Simulation summary

| Formula | System | Method | Remark | C_Q(⁷¹Ga) [MHz] |
|---|---|---|---|---|
| melt-quenched amorphous InGaZnO4 (quench rate 270 K/ps) | Ga atom (bonded to 5 O; to 4 O without the defect; 3.24 Å from the defect) at interstitial H (charge -1; as a hydroxyl; nearest metals Zn at 2.3 Å, In at 2.5 Å, In at 2.6 Å, In at 2.7 Å and In at 2.9 Å) | HSE06 on r²SCAN geometries | such values missed their lab check; a learned potential made the glass; metals trap two of the electrons, and in HSE06 such forms are almost never as stable as charge +1 | -23.9 |